Task: estimate the PET-OMat-S+D3(BJ) (machine-learned potential) result for BiRhBr6 [C2].
Answer: E_form -0.8 eV per atom

Q: What does hybrid DFT (HSE06) give for orthorhombic Y₂Cr₃FeCo₂C₂ [No. 69] (remark: not the ground state; doubtful: the cell isn't fully relaxed)?
A: The E_form is 0.2 eV per atom.

Task: estimate the r2SCAN+rVV10 result for trigonal La₆Ag₂Zn [No. 164].
Answer: E_form -0.1 eV per atom

Task: estimate the WC result for monoclinic Au₈Ag₂InSn [No. 12] (remark: doubtful: it includes the strain energy of another functional's geometry).
Answer: E_form -0.1 eV per atom

Task: estimate the rev-vdW-DF2 result for monoclinic Bi₇SbS₁₂ [No. 6].
Answer: E_form -0.5 eV per atom

Q: What does optB86b-vdW give for Mg3Ge2 [P43212] (remark: doubtful: it includes the strain energy of another functional's geometry)?
A: The E_form is -0.2 eV per atom.

Q: What does r2SCAN+D3(BJ)-ATM+SOC give for a sheet of Sn2Se3Te [Pm] (1 layer) (remark: doubtful: it includes the strain energy of another functional's geometry)?
A: The E_form is -0.3 eV per atom.

Task: estimate the hybrid DFT (HSE06) result for hexagonal BaAu₃Bi₃ [No. 176] (remark: doubtful: it includes the strain energy of another functional's geometry).
Answer: E_form -0.4 eV per atom

Q: What does DFT (r2SCAN) give for NbNi2Al5 [I4/mmm]?
A: The E_form is -0.6 eV per atom.

Task: estimate the DFT (r2SCAN) result for Y3Zn2Ga [P-3m1].
Answer: E_form -0.5 eV per atom

Task: estimate the DFT (r2SCAN) result for tetragonal Mg₂Pd [No. 140].
Answer: E_form -0.5 eV per atom

Task: estimate the PET-OMat-S (machine-learned potential) result for orthorhombic PtZn₅Co₃ [No. 44].
Answer: E_form -0.1 eV per atom